First-principles data

Q: What does DFT-r2SCAN give for PtI<sub>2</sub>Br [C2/c]?
A: The average distance from I to its 2 nearest neighbors is 2.812 Å.

Task: estimate the DFT-HSE06 result for Rb<sub>4</sub>O<sub>8</sub>ICl<sub>3</sub> [Imm2].
Answer: average distance from I to its 2 nearest neighbors 1.853 Å

Q: What does r²SCAN+D3(BJ) give for BiI<sub>2</sub>Br [P1]?
A: The average distance from I to its 2 nearest neighbors is 3.080 Å.

Q: What does DFT-r2SCAN give for HgIn<sub>2</sub>PbI<sub>4</sub> [C2/m]?
A: The average distance from I to its 2 nearest neighbors is 3.250 Å.